{"compound": "hydroxylated monoclinic ZrO2(-111) surface (4.5 bridging OH/nm²)", "system": "surface Zr atom (bonded to 5 O, and to O of the adsorbate; 1.2 Å below the adsorbate-free surface's top heavy atom) beside intact adsorbed CF3COOH, adsorbate coverage of 0.75 per nm²", "method": "PBEsol ΔSCF on r2SCAN+rVV10 geometries", "remark": "its lab check passed, but had no case like this; at best metastable, as a reacted form is lower; a bond of the surface opens; less sure for a transition metal in a compound", "Zr 3d5/2 CLS relative to the substrate component [eV]": 0.32}